Computed values

When the (001) surface of CdTe (P42/mnm) (11.5 Å film) is calculated with vdW-DF-cx, the calculated band gap is 1.5 eV. In experiments on bulk CdTe (β, F-43m), the band gap is 1.44 eV (300 K).

When tetragonal Ca6Cu2N4SO (I4/mmm) is calculated with HSE06 (remark: doubtful: it includes the strain energy of another functional's geometry), the formation energy is -1.0 eV per atom.

We ran PBEsol on the (100) surface of YTe2 (P4/nmm) (6.6 Å film) and found that its surface energy is 0.7 J/m².

We ran optB88-vdW on a (100) film of AuCu2In4 (about 11 Å thick (on the ordered crystal's own axes), with Cd for the outermost In) and found that its work function is 4.2 eV.